DFT results

compound	system	method	remark	result
CH₃NH(ads) → CH₃N(ads) + H(ads) on the Mo(110) surface	-	harmonic transition-state theory on optB88-vdW//rev-vdW-DF2	the same calculation in rev-vdW-DF2 missed its lab check on barriers	log10(k_f/s⁻¹) at 200 °C 10.1; log10(k_f/s⁻¹) at 300 °C 10.6; log10(k_f/s⁻¹) at 400 °C 11.0; log10 k_b (s⁻¹ per site, unit coverages) at 300 °C 0.3
the reaction Ru(cod)(CO)* → Ru(CO)* + cod* on Ru(0001)	cod: 1,5-cyclooctadiene	harmonic transition-state theory on rev-vdW-DF2	this method missed its lab check on barriers; the barrier may be too low, as DFT didn't follow the whole path; DFT didn't follow the whole path	log10(k_f/s⁻¹) at 200 °C 1.2; log10(k_f/s⁻¹) at 300 °C 3.3; log10(k_f/s⁻¹) at 400 °C 4.7; log10 k_b (s⁻¹ per site, unit coverages) at 300 °C 4.3
CCN(ads) → C2(ads) + N(ads) on the Rh(211) surface	-	harmonic transition-state theory on r2SCAN+rVV10//rev-vdW-DF2	the same calculation in rev-vdW-DF2 missed its lab check on barriers; the slab's lower magnetic state isn't used	log10(k_f/s⁻¹) at 200 °C -3.5; log10(k_f/s⁻¹) at 300 °C -0.7; log10(k_f/s⁻¹) at 400 °C 1.3; log10 k_b (s⁻¹ per site, unit coverages) at 300 °C -6.7
dissociation of adsorbed CCN into adsorbed C2 and N on the Al/Rh-terminated RhAl(110) surface	-	harmonic transition-state theory on RPBE//rev-vdW-DF2	-	log10(k_f/s⁻¹) at 200 °C -13.1; log10(k_f/s⁻¹) at 300 °C -8.7; log10(k_f/s⁻¹) at 400 °C -5.6; log10 k_b (s⁻¹ per site, unit coverages) at 300 °C -3.9
SiH₄(ads) → SiH₃(ads) + H(ads) on Ir(111) at a Si precoverage of 7.8 nm⁻²	simulation cell of 1.03 nm² in the surface plane	harmonic transition-state theory on r2SCAN+rVV10//rev-vdW-DF2	the same calculation in rev-vdW-DF2 missed its lab check on clean surfaces' barriers	log10(k_f/s⁻¹) at 200 °C 9.2; log10(k_f/s⁻¹) at 300 °C 9.6; log10(k_f/s⁻¹) at 400 °C 9.9; log10 k_b (s⁻¹ per site, unit coverages) at 300 °C -0.8; log10 of the reactive uptake coefficient per gas-surface collision at T = 300 °C -2.2
dissociation of adsorbed Sc(C₂H₅)I₂ into adsorbed Sc(C₂H₄)I₂ and H on the Al/Sc-terminated Al₃Sc(111) surface	-	harmonic transition-state theory on rev-vdW-DF2	this method missed its lab check on barriers; the barrier may be too low, as DFT didn't follow the whole path	log10(k_f/s⁻¹) at 200 °C 6.1; log10(k_f/s⁻¹) at 300 °C 7.3; log10(k_f/s⁻¹) at 400 °C 8.2; log10 k_b (s⁻¹ per site, unit coverages) at 300 °C 7.8
reaction Ti(C6H6)* → Ti(cyclo[CCHCHCHCHCH])* + H* on Si-terminated C49-TiSi2(021) (axes a < c < b)	-	harmonic transition-state theory on rev-vdW-DF2	this method missed its lab check on barriers	log10(k_f/s⁻¹) at 200 °C -6.8; log10(k_f/s⁻¹) at 300 °C -3.5; log10(k_f/s⁻¹) at 400 °C -1.1; log10 k_b (s⁻¹ per site, unit coverages) at 300 °C -0.4
SiF₃CH₃* → SiF₂CH₃* + F* on the Si-terminated NiSi₂(111) surface	-	harmonic transition-state theory on RPBE//rev-vdW-DF2	the reactant is unbound in this method, so this means little	log10(k_f/s⁻¹) at 200 °C -3.4; log10(k_f/s⁻¹) at 300 °C -0.7; log10(k_f/s⁻¹) at 400 °C 1.2
the reaction TiBr3* → TiBr2* + Br* on Al-terminated Al3Ti(110)	-	harmonic transition-state theory on rev-vdW-DF2	this method missed its lab check on barriers; the program warned about an electronic state; no saddle was found on the path	log10(k_f/s⁻¹) at 200 °C 10.5; log10(k_f/s⁻¹) at 300 °C 11.1; log10(k_f/s⁻¹) at 400 °C 11.5
the reaction SiH2F2* → SiHF2* + H* on Mo/Si-terminated tetragonal MoSi2(110)	-	harmonic transition-state theory on r2SCAN+rVV10//rev-vdW-DF2	the same calculation in rev-vdW-DF2 missed its lab check on barriers; it probably has a faster way to split	log10(k_f/s⁻¹) at 200 °C 12.1; log10(k_f/s⁻¹) at 300 °C 12.4; log10(k_f/s⁻¹) at 400 °C 12.6; log10 k_b (s⁻¹ per site, unit coverages) at 300 °C 13.1; log10 of the reactive uptake coefficient per gas-surface collision at T = 300 °C 0.0
dissociation of adsorbed TiNBr₃ into adsorbed TiNBr₂ and Br on the N/Ti-terminated TiN(100) surface	-	harmonic transition-state theory on r2SCAN+rVV10//rev-vdW-DF2	the same calculation in rev-vdW-DF2 missed its lab check on barriers	log10(k_f/s⁻¹) at 200 °C 7.1; log10(k_f/s⁻¹) at 300 °C 8.1; log10(k_f/s⁻¹) at 400 °C 8.7; log10 k_b (s⁻¹ per site, unit coverages) at 300 °C 9.0
the reaction CH2OH* → CHOH* + H* on Ni/Si-terminated NiSi(010) (axes b < a < c)	-	harmonic transition-state theory on rev-vdW-DF2	this method missed its lab check on barriers	log10(k_f/s⁻¹) at 200 °C 1.6; log10(k_f/s⁻¹) at 300 °C 3.7; log10(k_f/s⁻¹) at 400 °C 5.2; log10 k_b (s⁻¹ per site, unit coverages) at 300 °C 5.1
surface reaction Ta(CH₃O)₅* + H* → Ta(CH₃O)₄* + CH₃OH* on the Al-terminated Al₃Ta(110) surface	-	harmonic transition-state theory on rev-vdW-DF2	this method missed its lab check on barriers	lg(k_f/s⁻¹) at 200 °C, site-normalised, unit coverages -3.9; lg(k_f/s⁻¹) at 300 °C, site-normalised, unit coverages -0.9; lg(k_f/s⁻¹) at 400 °C, site-normalised, unit coverages 1.2; log10 k_b (s⁻¹ per site, unit coverages) at 300 °C 5.9
cyclo[CH₂CH₂CH₂CH₂CH]* ⟶ cyclo[CH₂CH₂CH₂CHCH]* + H* on RuAl(100) with Al termination	-	harmonic transition-state theory on r2SCAN+rVV10//rev-vdW-DF2	the same calculation in rev-vdW-DF2 missed its lab check on barriers	log10(k_f/s⁻¹) at 200 °C 1.9; log10(k_f/s⁻¹) at 300 °C 3.9; log10(k_f/s⁻¹) at 400 °C 5.3; log10 k_b (s⁻¹ per site, unit coverages) at 300 °C 8.4